Computed values

With self-consistent phonons (a learned potential corrected by PBEsol, on DFT's structure as the potential relaxed it when warm), we obtain for Ba$_3$O$_2$Te in Immm (temperature: 1200) a minimum static SCPH frequency in the superlattice at 1200 K with a PBEsol-corrected potential of 16 1/cm, a static frequency of the softest cell-doubling phonon at 1200 K (SCPH, PBEsol-corrected potential) of 28 1/cm, a lowest static ω$_{opt}$(Γ) (SCPH, 1200 K, PBEsol-corrected potential) of 44 1/cm, a static frequency of the lowest zone-center optical phonon, if polar, at 1200 K (SCPH, PBEsol-corrected potential) of 44 1/cm, a lattice anharmonicity σ from SCPH at 1200 K, structure optimised using a machine-learned force field with a PBEsol correction of 0.57 and a V(1200 K) from SCPH with a PBEsol-corrected MLIP of 29.14 Å3/atom.